First-principles data

Task: estimate the PBEsol + Boltzmann transport result for Pd5AgP in P4/mmm (remark: the same calculation in r2SCAN missed its lab check).
Answer: phonon-limited resistivity at 295 K (along a) 8.42 μΩ cm, phonon-limited resistivity at 295 K (along c) 11.1 μΩ cm and phonon-limited resistivity at 295 K (averaged over directions) 9.16 μΩ cm

Task: estimate the PBE0-D3(BJ) result for gaseous W(CO)5(PEt3).
Answer: dipole moment 6.25 D, HOMO energy -6.32 eV, theoretical HOMO-LUMO gap 4.96 eV, zero-point energy 639.2 kJ/mol, standard entropy at 298 K 662 J/(mol K) and harmonic wavenumber of the strongest infrared band 2042 cm-1

Task: estimate the scalar-relativistic CCSD(T) result for the He–Sn pair (neutral atoms, isolated) (lowest electronic state found, head-on collision, by centre-of-mass energy) (remark: not checked against measurements).
Answer: distance of closest approach (at 1 eV) 1.786 Å, distance of closest approach (at 3 eV) 1.488 Å, distance of closest approach (at 10 eV) 1.190 Å, distance of closest approach (at 30 eV) 0.939 Å, distance of closest approach (at 100 eV) 0.670 Å and distance of closest approach (at 300 eV) 0.4559 Å

Q: What does ωB97M-V//ωB97X-D3(BJ) give for the gas-phase dissociative electron attachment e⁻ + Si(vinyl)Cl2 → SiCl2⁻ + C2H3 (remark: not checked against measurements)?
A: The thermochemical threshold energy at 0 K is 1.16 eV.